Within PBE, a substitutional Se impurity at the Cl site (7-fold site) in Cs$_2$LiCl$_3$ [P2$_1$/m] (1 in 12) is found to have a substitution energy of 3.1 eV.
A substitutional Bi impurity at the Te site in PbCdTe$_2$ [R$\bar{3}$m] (1 in 14) was studied in PBE+rVV10L (remark: doubtful: it includes the strain energy of another functional's geometry), where its substitution energy equals 1.2 eV.
Within r2SCAN+D3(BJ), I substituting for Se (site 2 of 3) in ZrPt2Se6 [P-3m1] (1 in 24) (remark: doubtful: the reference from which the result counts may be unsound) is found to have a substitution energy of 0.7 eV.
Pb substituting for Ti (site 2 of 2) in Ti2NbVO8 [P1] (1 in 6) was studied in LDA, where its substitution energy equals 5.8 eV.
Within LDA, a substitutional Cl impurity at the C site in Nb$_2$CN [P$\bar{6}$m2] (1 in 12) is found to have a substitution energy of -0.2 eV.
Within PBEsol, a substitutional In impurity at the Ga site in gallium antimonide (1 in 16) (remark: doubtful: it includes the strain energy of another functional's geometry) is found to have a substitution energy of 0.2 eV.
Within PBE, a substitutional Ga impurity at the Sn site (next to 7 La and 2 Sn) in La$_3$Sn$_4$ [P2$_1$/m] (1 in 16) is found to have a substitution energy of 0.5 eV.
Within r2SCAN, As substituting for Ge in Ni4GeSi3 [R3] (1 in 4) is found to have a substitution energy of 0.6 eV.
Within PET-OMat-S (machine-learned potential), a substitutional Br impurity at the Te site (site 3 of 3) in ordered W$_{0.5}$Mo$_{0.5}$Se$_{0.5}$Te$_{1.5}$ [P3m1] (1 in 12) (remark: doubtful: it includes the strain energy of another functional's geometry) is found to have a substitution energy of 0.6 eV.
A substitutional Pb impurity at the Sb site in Bi$_5$Sb$_3$ [R3m] (1 in 12) was studied in r2SCAN (remark: doubtful), where its substitution energy equals 0.3 eV.
A substitutional F impurity at the O site (next to 1 W) in ordered W$_{0.5}$Mo$_{0.5}$O$_3$ [P4/nmm] (1 in 24) was studied in WC (remark: doubtful: it includes the strain energy of another functional's geometry), where its substitution energy equals -1.4 eV.
Within PBEsol, Pd substituting for Co in YCo2B2 [I4/mmm] (1 in 10) is found to have a substitution energy of 0.8 eV.
Within r2SCAN, a substitutional Al impurity at the Sn site in ordered Sn$_{0.25}$Si$_{0.75}$ [R$\bar{3}$m] (1 in 8) is found to have a substitution energy of -0.1 eV.
Within PBEsol, a substitutional Ag impurity at the Mg site in PbMgSe$_2$ [R$\bar{3}$m] (1 in 7) (remark: doubtful) is found to have a substitution energy of 2.6 eV.
Sr substituting for La in La [I4/mmm] (1 in 36) was studied in r2SCAN, where its substitution energy equals 0.3 eV.
A substitutional Sb impurity at the As site in Pd$_5$InAs [P4/mmm] (1 in 4) was studied in PBE, where its substitution energy equals 0.2 eV.
Within PBEsol, Y substituting for Zr (site 1 of 2) in Zr2GeSiO8 [I-4] (1 in 4) is found to have a substitution energy of 2.1 eV.
Within r2SCAN, a substitutional Ta impurity at the W site in ThWB$_4$ [Cmmm] (1 in 4) is found to have a substitution energy of -0.8 eV.
Within PBEsol, a substitutional Se impurity at the P site (8-fold site) in Sr$_3$P$_4$ [Cc] (1 in 16) is found to have a substitution energy of 0.2 eV.
A substitutional Co impurity at the Pt site in PtPdNi$_2$Si$_4$ [Pm] (1 in 4) was studied in PBE, where its substitution energy equals 0.1 eV.
Within rev-vdW-DF2, a substitutional Al impurity at the Ge site (site 2 of 2) in GST [Cm] (1 in 8) (remark: doubtful: it includes the strain energy of another functional's geometry) is found to have a substitution energy of -0.5 eV.
A substitutional As impurity at the N site (next to 1 Al and 3 Ga) in ordered Ga$_{0.5}$Al$_{0.5}$N [Pmn2$_1$] (1 in 16) was studied in SCAN (remark: doubtful: it includes the strain energy of another functional's geometry), where its substitution energy equals 4.1 eV.
A substitutional Ir impurity at the Ru site in RuNiSi$_2$ [P4/mmm] (1 in 8) was studied in PET-MAD-S 1.6 (machine-learned potential), where its substitution energy equals 0.7 eV.
Within PET-MAD-S 1.6 (machine-learned potential), a substitutional Hf impurity at the Ta site in CsCl-type TaMo (1 in 16) is found to have a substitution energy of 0.3 eV.
A substitutional Hf impurity at the Ta site in ordered KTa$_{0.5}$Nb$_{0.5}$O$_3$ [Pmm2] (1 in 4) was studied in PBE (remark: doubtful), where its substitution energy equals 0.4 eV.
Within r2SCAN, a substitutional Br impurity at the Te site (next to 2 Ag and 4 Sc) in NaAgSc$_2$Te$_4$ [P4/mmm] (1 in 16) is found to have a substitution energy of -0.3 eV.
Within LDA, P substituting for Se (next to 3 Ta) in TaWSe4 [P-6m2] (1 in 16) (remark: doubtful: it includes the strain energy of another functional's geometry) is found to have a substitution energy of 1.3 eV.
In substituting for Sn in SnGeO4 [Pmn21] (1 in 4) was studied in PET-OMat-S (machine-learned potential), where its substitution energy equals 2.1 eV.
Zr substituting for Nb in AlB2-type NbB2 [P6/mmm] (1 in 8) was studied in AM05, where its substitution energy equals -0.8 eV.
A substitutional As impurity at the Se site in rocksalt calcium selenide (1 in 16) was studied in PBEsol, where its substitution energy equals 3.0 eV.
Within PBEsol, W substituting for Hf in HfZr3C3N [R3m] (1 in 4) is found to have a substitution energy of 3.0 eV.
A substitutional O impurity at the N site (site 6 of 6) in Hf$_2$ZrTa$_3$N$_6$ [P3m1] (1 in 24) was studied in r2SCAN, where its substitution energy equals -0.8 eV.